Calculated properties

DFT (r2SCAN) run on tetragonal SnAlGaCdAs₄ (110) surface in No. 82 (remark: may be polar) finished: γ_surf = 0.7 J m-2
r2SCAN+rVV10 run on Li4CdGe2Te2Se5 in P1 finished: total magnetic moment per atom = 0.0 μ_B/atom
DFT (PBEsol) run on tetragonal TiZrSi in No. 139 finished: average volume per atom = 17 Å^3/atom
HSE06 with spin-orbit coupling where it matters, averaged at 300 K, over all directions run on rhombohedral GePH₄Cl₃ in No. 160 finished: average effective mass of holes with the HSE06 hybrid functional = 0.30 m0